DFT results

At the MACE-MPA-0 (machine-learned potential) level, Ir6Ru (C2/m) shows a bulk elastic modulus of 430 GPa.